Simulation summary

MgZnInBr$_{5}$ in C2/c by r²SCAN+rVV10 => mean atomic volume 29.6 Å³ per atom
Ba$_{2}$CuAu$_{4}$Ge$_{3}$ in P-4m2 by r2SCAN => mean atomic volume 22.3 Å³ per atom
LaNi4Cu in P-6m2 by r2SCAN => mean atomic volume 14.2 Å³ per atom
Zr10C9 in C2/c by r2SCAN => mean atomic volume 13.8 Å³ per atom
Ti$_{2}$Nb$_{3}$Mo$_{2}$ in C2/m by r2SCAN => mean atomic volume 16.9 Å³ per atom
V13Al3 in Amm2 by r2SCAN => mean atomic volume 13.8 Å³ per atom
Ta5Ru6Al in Immm by r2SCAN => mean atomic volume 15.3 Å³ per atom
Cu$_{3}$Zn$_{3}$(AsO$_{4}$)$_{4}$ in P2$_{1}$/c by r2SCAN => mean atomic volume 12.0 Å³ per atom
NaAuTe$_{2}$ in P2$_{1}$/c by r²SCAN+rVV10 => mean atomic volume 29.0 Å³ per atom
V$_{6}$CrGe in Amm2 by r2SCAN => mean atomic volume 13.0 Å³ per atom
FrAg$_{2}$F$_{7}$ in C2/c by r2SCAN => mean atomic volume 18.3 Å³ per atom
C12H9AgN4O3 in P-1 by r²SCAN+rVV10 => mean atomic volume 10.0 Å³ per atom
LaCuPBr in R-3m by r²SCAN+rVV10 => mean atomic volume 24.2 Å³ per atom
Sr2SiS4 in Pnma by r²SCAN+rVV10 => mean atomic volume 27.6 Å³ per atom
Pb2Pa2S7 in Imm2 by r2SCAN => mean atomic volume 23.2 Å³ per atom
NaBaTaS$_{4}$ in P2$_{1}$/c by r²SCAN+rVV10 => mean atomic volume 26.3 Å³ per atom